Simulation summary

| formula | space group | case | theory | remark | result |
|---|---|---|---|---|---|
| Al₂Th₂C₃ | Pnnm, No. 58 | lanthanum-on-thorium substitution, 1 in 8 | r2SCAN+SOC | - | density of states N(E) averaged over approximately EF ± 0.4 eV 0.215 states/eV per atom |
| MgCu3Ga2 | P63/mmc | - | r²SCAN | - | density of states N(E) averaged over approximately EF ± 0.4 eV 0.272 states/eV per atom |
| BiScPbSrO₆ | R3, No. 146 | - | HSE06 | - | V/N 14.0 A^3/atom |
| Li2HgBr4 | I-42m | neutral Hg-on-Li antisite, 35-atom cell, from the pure elements | PBEsol | - | formation enthalpy 3.33 eV |
| MnSb₄Se₇ | C2/m, No. 12 | - | r²SCAN | not the ground state | theoretical width of the largest electronic gap close to EF 0.498 eV; theoretical E_LUMO − E_HOMO 0.498 eV |
| AlPt₂Co₃ | - | (110) film, about 8 Å thick ({110} on the underlying tetragonal axes) | BLYP | - | vacuum work function 4.65 eV |
| SnZnNa₂S₄ | I4̄2m, No. 121 | - | MACE-MPA-0+D3(BJ) (machine-learned potential) | - | B0 40 GPa |
| Pd₂Sc₂Ca | P4/mbm, No. 127 | neutral hydrogen interstitial, 30-atom cell | HSE06 | - | density of states N(E) averaged over approximately EF ± 0.4 eV 0.583 states/eV per atom |
| B20 nickel monosilicide | P2₁3, No. 198 | niobium-on-silicon substitution, 1 in 16 | PBEsol | - | density of states N(E) averaged over approximately EF ± 0.4 eV 0.432 states/eV per atom |
| GaIn₂Te₂Se | Imm2, No. 44 | (100) surface plane, 4.2 Å film | HSE06 | - | theoretical band gap 0.00 eV |
| PdMgCa | - | (100) film, about 14 Å thick, with Cd for the outermost Mg | PBEsol | - | ⟨dNN⟩ 2.795 Å; thickness t measured between outermost atomic centres 13.72 Å; substituent–host NN distance in the slab 2.687 Å |
| RhRu₂Ta | P4/mmm, No. 123 | neutral antisite tantalum on the ruthenium sublattice, 32-atom cell | HSE06 | - | density of states N(E) averaged over approximately EF ± 0.4 eV 0.668 states/eV per atom |
| ordered Hf₀.₅Zr₀.₅TiAs | I4mm, No. 107 | (100) surface plane, 5.6 Å film | HISS | - | theoretical band gap 0.00 eV |
| ordered In₀.₁₂₅Ga₀.₈₇₅Te₀.₁₂₅Se₀.₈₇₅ | P3m1, No. 156 | antimony-on-selenium substitution (site 3 of 7), 1 in 21 | r2SCAN+D3(BJ) | - | substitutional energy 1.96 eV |
| NiSrTeO₆ | P312, No. 149 | (112̄0) surface plane, 10.0 Å film | HSE06 | doubtful: the cells may be in different spin or electronic states, so their differences needn't come from the stated change | theoretical minimum direct band gap 2.071 eV |
| Pt₃Te₂ | R32, No. 155 | (101̄1) surface plane, 14.1 Å film | HSE06 | - | vacuum work function 4.62 eV |
| ordered Ge₀.₅Si₀.₅O₂ | P4̄2₁m, No. 113 | neutral oxygen vacancy (next to 1 Ge and 2 Si), 24-atom cell, from the pure elements | PBEsol | - | formation enthalpy 5.11 eV |
| Eu2MgSi2O7 | P-421m | Y substituting for Eu, 1 in 8 | PBEsol | - | substitutional energy 1.00 eV |
| Ge₁₀SiC | Cm, No. 8 | - | HISS | - | density of states N(E) averaged over approximately EF ± 0.4 eV 0.034 states/eV per atom |
| InZnZr₂ | Pmmm, No. 47 | - | WC | - | theoretical band gap 0.00 eV |
| AlTa₂C MAX phase | - | mercury-on-aluminum substitution, 1 in 8 | HSE06 | - | density of states N(E) averaged over approximately EF ± 0.4 eV 0.271 states/eV per atom |
| Bi₂SrO₆ | P3̄1m, No. 162 | gold-on-bismuth substitution, 1 in 6 | r2SCAN+rVV10 | - | substitutional energy 3.34 eV |
| Co₄FeZr | F4̄3m, No. 216 | aluminum-on-iron substitution, 1 in 4 | PBEsol+DMFT | - | highest long-lived on-site d-electron moment in the paramagnetic (PM) phase 2.623 Bohr magnetons; instantaneous d-shell moment (maximum over sites) 2.804 Bohr magnetons |
| InAu₅ | R32, No. 155 | tin-on-indium substitution, 1 in 4 | optB88-vdW | doubtful | density of states N(E) averaged over approximately EF ± 0.4 eV 0.341 states/eV per atom |